Simulation summary

near-interface V_O–F defect in the o-Hf0.5Zr0.5O2(100)/a-SiO2 stack, 1.8 Å from interface 1, on the orthorhombic Hf0.5Zr0.5O2 side
functional: r2SCAN
remark: one site in one model; shallow levels aren't counted
stable charge state with the Fermi level at the VBM of orthorhombic Hf0.5Zr0.5O2: 1 e
most stable charge state for E_F at the conduction band minimum of orthorhombic Hf0.5Zr0.5O2: 0.00 e

V_O–NH complex near the o-Hf0.5Zr0.5O2(100)/a-Al2O3 interface, in the amorphous Al2O3, 0.0 Å away from interface 1
functional: HSE06
remark: one site in one model; shallow levels aren't counted; the passivant doesn't stay bonded at the defect; a more oxidized form may be more stable
stable charge state with the Fermi level at the VBM of orthorhombic Hf0.5Zr0.5O2: 4 e
most stable charge state for E_F at the conduction band minimum of orthorhombic Hf0.5Zr0.5O2: 0.00 e